Simulation summary

gas-phase dissociation Sb(NEtMe)2(OH) → Sb(NEtMe)(OH) + NEtMe; ωB97M-V//ωB97X-D3(BJ) (remark: not checked against measurements); bond dissociation energy D_0 2.41 eV
gas-phase dissociation NbF5(NHMe2) → NbF4(NHMe2) + F; PBE0-D3(BJ)//ωB97X-D3(BJ) (remark: not checked against measurements); bond dissociation energy D_0 5.30 eV
gas-phase fragmentation Mn(OH)(acac) → Mn(OH) + acac, acac: acetylacetonato; r²SCAN-D4//ωB97X-D3(BJ) (remark: not checked against measurements); bond dissociation energy D_0 4.32 eV
the gas-phase dissociation PtCl2(tmeda) → PtCl(tmeda) + Cl, tmeda: tetramethylethylenediamine; B2GP-PLYP-D3(BJ)//ωB97X-D3(BJ) (remark: not checked against measurements); bond dissociation energy D_0 4.06 eV
gas-phase dissociation Co(EtCp)F → CoF + EtCp; PBE0-D3(BJ)//ωB97X-D3(BJ) (remark: not checked against measurements; a ground state's spin is unsure); bond dissociation energy D_0 3.51 eV
Cl atom loss from gaseous HfCl₄(C₂H₄) to form HfCl₃(C₂H₄); CCSD(T)//ωB97X-D3(BJ) (remark: not checked against measurements); bond dissociation energy D_0 4.21 eV
the gas-phase dissociation GeMe3(OMe) → GeMe3 + OCH3; CCSD(T)//ωB97X-D3(BJ) (remark: not checked against measurements); bond dissociation energy D_0 4.14 eV
gas-phase dissociation WCp(CO) → WCp + CO; CCSD(T)//ωB97X-D3(BJ) (remark: not checked against measurements; a ground state's spin is unsure; a structure keeps a stray imaginary mode); bond dissociation energy D_0 2.19 eV
gas-phase dissociation W(CO)4(thf) → W(CO)3(thf) + CO, thf: tetrahydrofuran; r²SCAN-D4//ωB97X-D3(BJ) (remark: not checked against measurements); bond dissociation energy D_0 2.10 eV
gas-phase dissociation AlMe2(hmds) → AlMe2 + hmds, hmds: bis(trimethylsilyl)amido; ωB97M-V//ωB97X-D3(BJ) (remark: not checked against measurements); bond dissociation energy D_0 4.97 eV
gas-phase dissociation Si(OMe)3(dmae) → Si(OMe)2(dmae) + OCH3, dmae: 2-dimethylaminoethoxo; ωB97M-V//ωB97X-D3(BJ) (remark: not checked against measurements); bond dissociation energy D_0 5.18 eV
the gas-phase dissociation La(vinyl)3 → La(vinyl)2 + C2H3; ωB97M-V//ωB97X-D3(BJ) (remark: not checked against measurements); bond dissociation energy D_0 3.46 eV
gas-phase dissociation YCl2(OtBu) → YCl(OtBu) + Cl; B2GP-PLYP-D3(BJ)//ωB97X-D3(BJ) (remark: not checked against measurements); bond dissociation energy D_0 5.24 eV
gas-phase dissociation LaCp2(SiH3) → LaCp(SiH3) + Cp; ωB97M-V//ωB97X-D3(BJ) (remark: not checked against measurements); bond dissociation energy D_0 4.55 eV
ZrCl₃(hmds)(g) → ZrCl₃(g) + hmds(g), hmds: bis(trimethylsilyl)amido; B2GP-PLYP-D3(BJ)//ωB97X-D3(BJ) (remark: not checked against measurements); bond dissociation energy D_0 4.94 eV
gas-phase dissociation SbCl2(NEtMe) → SbCl2 + NEtMe; CCSD(T)//ωB97X-D3(BJ) (remark: not checked against measurements); bond dissociation energy D_0 2.47 eV
gas-phase dissociation NbPhF4 → NbF4 + Ph; r²SCAN-D4//ωB97X-D3(BJ) (remark: not checked against measurements); bond dissociation energy D_0 2.80 eV
removal of PH₃ from gaseous W(CO)₃(PH₃) to leave W(CO)₃; CCSD(T)//ωB97X-D3(BJ) (remark: not checked against measurements); bond dissociation energy D_0 1.53 eV
the gas-phase dissociation Mn(OH)(CO)3 → Mn(OH)(CO)2 + CO; CCSD(T)//ωB97X-D3(BJ) (remark: not checked against measurements; some of this molecule's thresholds have a large triples correction; a ground state's spin is unsure; spin-contaminated); bond dissociation energy D_0 1.70 eV
the gas-phase dissociation Se(NHMe)(NEtMe) → Se(NHMe) + NEtMe; PBE0-D3(BJ)//ωB97X-D3(BJ) (remark: not checked against measurements); bond dissociation energy D_0 1.74 eV
PCl₂(hmds)(g) → PCl₂(g) + hmds(g), hmds: bis(trimethylsilyl)amido; B2GP-PLYP-D3(BJ)//ωB97X-D3(BJ) (remark: not checked against measurements); bond dissociation energy D_0 3.74 eV
gas-phase dissociation NbF4(OiPr) → NbF4 + OiPr; r²SCAN-D4//ωB97X-D3(BJ) (remark: not checked against measurements); bond dissociation energy D_0 4.07 eV
gas-phase dissociation ScEt3 → ScEt2 + C2H5; ωB97M-V//ωB97X-D3(BJ) (remark: not checked against measurements); bond dissociation energy D_0 2.92 eV
gas-phase dissociation ScCl2(NHtBu) → ScCl(NHtBu) + Cl; B2GP-PLYP-D3(BJ)//ωB97X-D3(BJ) (remark: not checked against measurements); bond dissociation energy D_0 5.43 eV